Formula & Space group & Theory & Remark & Result \\
\hline
tetragonal zinc manganese iron oxide Zn3MnFe8O16 & P-4m2 & r2SCAN+U and HSE06 & signs depend on the cell's orientation & piezoelectric strain coefficient (d15) 1.0 pC/N; piezoelectric strain coefficient (d31) 0.5 pC/N \\
BaAg2GeSe2S2 & C2 & r2SCAN+rVV10 and r2SCAN & signs depend on the cell's orientation & piezoelectric strain coefficient (d14) -1.3 pC/N; piezoelectric strain coefficient (d16) 14.1 pC/N; piezoelectric strain coefficient (d21) 2.9 pC/N; piezoelectric strain coefficient (d22) 1.0 pC/N; piezoelectric strain coefficient (d23) 0.2 pC/N; piezoelectric strain coefficient (d25) 2.4 pC/N \\
LuScO3 & P63cm & r2SCAN meta-GGA & signs depend on the cell's orientation & piezoelectric strain coefficient (d15) 0.1 pC/N; piezoelectric strain coefficient (d31) 0.5 pC/N; piezoelectric strain coefficient (d33) -2.5 pC/N \\
monoclinic SrBiO5N & Cm & r2SCAN meta-GGA & signs depend on the cell's orientation & piezoelectric strain coefficient (d31) -0.7 pC/N; piezoelectric strain coefficient (d32) 1.3 pC/N; piezoelectric strain coefficient (d33) 1.6 pC/N; piezoelectric strain coefficient (d35) 0.7 pC/N \\
orthorhombic PdGeS & Pca21 & r2SCAN meta-GGA & signs depend on the cell's orientation & piezoelectric strain coefficient (d15) 5.2 pC/N; piezoelectric strain coefficient (d24) 3.2 pC/N; piezoelectric strain coefficient (d31) 3.1 pC/N; piezoelectric strain coefficient (d32) -0.8 pC/N; piezoelectric strain coefficient (d33) -1.3 pC/N \\
triclinic SnAg2BaSe3S & P1 & r2SCAN+rVV10 and r2SCAN & signs depend on the cell's orientation & piezoelectric strain coefficient (d21) 0.7 pC/N; piezoelectric strain coefficient (d22) 2.3 pC/N; piezoelectric strain coefficient (d23) -1.5 pC/N; piezoelectric strain coefficient (d24) -1.4 pC/N; piezoelectric strain coefficient (d25) 3.0 pC/N; piezoelectric strain coefficient (d26) -6.0 pC/N \\
chalcopyrite silver aluminium selenide & - & r2SCAN meta-GGA & signs depend on the cell's orientation & piezoelectric strain coefficient (d14) 13.1 pC/N; piezoelectric strain coefficient (d36) 2.8 pC/N \\
Sr2BiInS5 & Cmc21 & r2SCAN+rVV10 and r2SCAN & signs depend on the cell's orientation & piezoelectric strain coefficient (d15) 15.6 pC/N; piezoelectric strain coefficient (d24) 8.4 pC/N; piezoelectric strain coefficient (d31) 1.6 pC/N; piezoelectric strain coefficient (d32) 6.0 pC/N; piezoelectric strain coefficient (d33) -3.7 pC/N \\
monoclinic lithium zinc tin sulfide Li2ZnSnS4 & Pc & r2SCAN meta-GGA & signs depend on the cell's orientation & piezoelectric strain coefficient (d31) -0.4 pC/N; piezoelectric strain coefficient (d32) 0.4 pC/N; piezoelectric strain coefficient (d33) -0.1 pC/N; piezoelectric strain coefficient (d35) 6.0 pC/N \\
rhombohedral BiAsTeSe2 & R3m & r2SCAN+rVV10 and r2SCAN & signs depend on the cell's orientation & piezoelectric strain coefficient (d15) 36.8 pC/N; piezoelectric strain coefficient (d22) -6.0 pC/N; piezoelectric strain coefficient (d31) -3.9 pC/N; piezoelectric strain coefficient (d33) 30.5 pC/N \\
monoclinic Ga3AsTe2Se & Cm & r2SCAN+rVV10 and r2SCAN & signs depend on the cell's orientation & piezoelectric strain coefficient (d31) 0.1 pC/N; piezoelectric strain coefficient (d32) 1.3 pC/N; piezoelectric strain coefficient (d33) 0.9 pC/N; piezoelectric strain coefficient (d35) 0.4 pC/N \\
Ag3SI & R3 & r2SCAN meta-GGA & signs depend on the cell's orientation & piezoelectric strain coefficient (d11) -5.8 pC/N; piezoelectric strain coefficient (d14) 14.7 pC/N; piezoelectric strain coefficient (d15) -15.6 pC/N; piezoelectric strain coefficient (d22) 5.2 pC/N; piezoelectric strain coefficient (d31) -1.5 pC/N; piezoelectric strain coefficient (d33) 7.1 pC/N \\